Simulation summary

When an ordered monolayer of the aminosilane C22H49NSi (O-H* + R-SiMe2(NMe2) → O-SiMe2R* + HNMe2, R = octadecyl) on Si(111), with one OH on each top Si atom (2.23 molecules per nm², 2 per cell) is calculated with BEEF-vdW on rev-vdW-DF2 geometries (remark: not checked against measurements), the reaction energy per molecule (from the uncoated surface and the gas, negative if favourable) is -1.72 eV.
We ran r2SCAN meta-GGA on an O atom (bonded to 1 In and 2 Ga; 2.58 Å from the defect) at an O vacancy (charge +2; the missing O was bonded to 2 Ga; nearest metals Ga at 2.2 Å, Ga at 2.7 Å, Ga at 2.9 Å, In at 3.4 Å and In at 3.5 Å) in amorphous indium gallium oxide with an atomic In:Ga ratio of 1:2 (remark: not checked against measurements; a learned potential made the glass; without the cell's charged background, about 0.2 eV higher per unit of positive charge; with the core hole its sign may differ) and found that its initial-state O 1s binding-energy shift (relative to its element's mean in the defect-free film) is 0.33 eV and its initial-state O 1s binding-energy shift (relative to the same atom without the defect) is 0.27 eV.
We ran transition-state theory on r²SCAN+rVV10 with PBEsol's prefactor on a single Ru adatom at a close-packed step of V(110) (remark: this method missed its lab check on barriers; the program warned about an electronic state) and found that its rate per path of hopping along the step's foot (25 °C) is 87000 s⁻¹, its rate per path of hopping along the step's foot (100 °C) is 2.8e+06 s⁻¹, its rate per path of hopping along the step's foot (250 °C) is 1.4e+08 s⁻¹ and its rate per path of hopping along the step's foot (400 °C) is 1.3e+09 s⁻¹.
We ran harmonic transition-state theory on r²SCAN+rVV10//rev-vdW-DF2 on the reaction Mo((CH3)3CN)2Cl2* + Si* → Mo((CH3)3CN)2Cl* + SiCl* on Mo(110) precovered with 11.4 Si per nm² (1.75 nm² cell) (remark: the same calculation in rev-vdW-DF2 missed its lab check on clean surfaces' barriers; the surface itself rearranges; an adsorbed state may be short-lived; may be too fast, as any rise to the separated fragments isn't counted) and found that its log10 of the forward rate constant in s⁻¹ (200 °C, per site at unit coverages) is 6.2, its log10 of the forward rate constant in s⁻¹ (300 °C, per site at unit coverages) is 7.3 and its log10 of the forward rate constant in s⁻¹ (400 °C, per site at unit coverages) is 8.1.
When gaseous SbCl2(OMe2) (name: dichloro(dimethyl ether)antimony) is calculated with ωB97M-V//ωB97X-D3(BJ) (remark: not checked against measurements), the adiabatic ionization energy is 6.68 eV.
We ran rev-vdW-DF2 on the splitting of surface-bound CoCl₂ into surface-bound CoCl and Cl on the Al/Co-terminated (110) face of CoAl already carrying 3.3 CH₃CH(CH₂)CH₃ adsorbates per square nanometer (in-plane cell area 0.91 nm²) (remark: this method missed its lab check on clean surfaces' barriers; the saddle has no imaginary mode on a rigid slab; the barrier may be too low, as DFT didn't follow the whole path) and found that its activation barrier from the adsorbed reactant is 0.22 eV, its reverse activation barrier from the separately adsorbed products is 1.26 eV and its energy of the transition state relative to the gas-phase reactant is -2.79 eV.
We ran r²SCAN+rVV10 on the reaction Pt(MeCp)Me3 → Pt(MeCp)Me2* + Me* (dissociative adsorption) on clean (111) surface of Rh (A = 0.99 nm² per surface cell) (remark: not checked against measurements; r2SCAN+rVV10's magnetism here may be an artefact) and found that its adsorption energy before reaction (negative if bound) is -1.23 eV and its reaction energy (from the separated reactants to the product) is -0.86 eV.
We ran PW6B95-D3(BJ)//ωB97X-D3(BJ) on the product complex of the gas-phase protonolysis PtF₆ + CH₃C(O)OH → Pt(CH₃C(O)O)F₅ + HF (total spin 1) (remark: not checked against measurements; strong spin-orbit coupling is left out) and found that its enthalpy at 298 K relative to the separated reactants is -139.6 kJ/mol.
We ran HSE06//r²SCAN+rVV10 on the removal of one surface atom as H2O(g) on α-cristobalite SiO₂(101), reconstructed and bearing NH₂, with 0.6 HF nm⁻² adsorbed (surface area of 1.63 nm² per cell) (remark: not checked against measurements; an upper bound; the surface is metastable, as it has a lower form) and found that its removal energy (at the easiest site found, with any ligands taken from the surface) is 4.10 eV.
We ran harmonic transition-state theory on optB88-vdW//rev-vdW-DF2 on the reaction Ir(hfac)(CO)2* → Ir(CF3C(O)CC(CF3)O)(CO)2* + H* on Ir(211) precovered with 2.2 B per nm² (1.82 nm² cell, hfac: hexafluoroacetylacetonate) (remark: the same calculation in rev-vdW-DF2 missed its lab check on clean surfaces' barriers; may be too fast, as any rise to the separated fragments isn't counted) and found that its log10 of the forward rate constant in s⁻¹ (200 °C) is 0.9, its log10 of the forward rate constant in s⁻¹ (300 °C) is 3.0, its log10 of the forward rate constant in s⁻¹ (400 °C) is 4.5 and its log10 of the reaction probability per collision from the gas (300 °C) is 0.0.
We ran PBEsol on HSE06 geometries on an Al–Y defect pair (Al_Hf–Y_Hf) in o-HfO₂ (space group Pca2₁) (charge -1, spin 1/2, about C1 symmetry, nucleus: Y with 7 O at 2.13 to 2.56 Å, part of the defect, 2.56 Å from the atom with the most spin) (remark: this charge is never the stable one; the electron may be partly the host's own; the isotropic part lacks core polarization) and found that its isotropic ⁸⁹Y hyperfine coupling a is 0.37 MHz and its axial ⁸⁹Y hyperfine coupling b (A∥ = a + 2b) is -1.05 MHz.
When Ag on Ru's site in amorphous Ru72B28 (mean over sites) is calculated with PBEsol on r²SCAN geometries (remark: not checked against measurements; a learned potential made the glass), the substitution energy (against bulk Ag and bulk Ru) is 1.39 eV.
We ran HSE06-D3(BJ)//r²SCAN+rVV10 on the reaction Ga(Me2amd)2* + F* → Ga vacancy + GaF(Me2amd)2(g) (Me2amd = N,N'-dimethylacetamidinate) at a top Ga atom (originally bonded to 6 F) on sixfold-coordinated site on GaF₃(011̄2) (surface area of 2.01 nm² per cell) (remark: not checked against measurements; a state may be metastable) and found that its desorption energy of the etch product is 4.54 eV.
We ran RPBE//r²SCAN+rVV10 on the etch reaction LiF(s) + 2 PEt3(g) → LiF(PEt3)2(g) of LiF bulk phase (space group Fm-3m) (remark: only r2SCAN+rVV10 has a lab check's verdict) and found that its overall reaction energy per atom removed is 1.39 eV.
When the reaction Ru(C6H6)(chd)* → Ru(C6H6)* + chd* on Ru(10-15) precovered with 11.8 H per nm² (1.69 nm² cell, chd: 1,3-cyclohexadiene) is calculated with rev-vdW-DF2 (remark: this method missed its lab check on clean surfaces' barriers; DFT didn't follow the whole path), the energy of the transition state relative to the gas-phase reactant is -2.28 eV and the energy of the transition state less that on the clean surface, both relative to the gas is 1.45 eV.
When a Ga atom (bonded to 4 O at 1.85 to 1.87 Å) in amorphous Ga₂O₃ (defect-free, melt-quenched sample 8) is calculated with HSE06 on r²SCAN geometries (remark: such values missed their lab check; a learned potential made the glass), the quadrupole coupling C_Q of ⁷¹Ga is 12.9 MHz.